layered LiRhO₂ (space group R3̄m, No. 166), -0.8% uniaxial strain along [11-20] by PET-OMat-S (machine-learned potential) (remark: without LO-TO splitting) => top optical phonon 495 cm-1
alpha-gallium fluoride by DFT-PBEsol (remark: without LO-TO splitting) => top optical phonon 641 cm-1